DFT results

PBEsol predicts that Co substituting for Sc at the Σ3 (112)[1-10] symmetric tilt grain boundary in L12 Al3Sc (0.61 solute atoms per nm²) (remark: not checked against measurements) has a most-stable-site segregation energy, bulk Al3Sc same-site reference, negative when bound of -1.22 eV.